monoclinic HfO$_2$, $\mathrm{Ag_{i}}$ defect, net spin 1 μB at charge 0 and 0 μB at charge -1 / HSE (remark: one charge is never the lowest (negative U)) / ΔQ (0/-1) 5.66 amu^½ Å / largest shift in atomic position between the relaxed 0 and -1 charge states 0.61 Å
beta-Si$_3$N$_4$ in P6$_3$/m, $\mathrm{P_{N}}$ defect, on the N site with 3 Si neighbours at a mean 1.73 Å, net spin 0 μB at charge +2 and 1 μB at charge +1 / r²SCAN (remark: one charge is never the lowest (negative U)) / ΔQ (+2/+1) 3.77 amu^½ Å / largest shift in atomic position between the relaxed +2 and +1 charge states 0.57 Å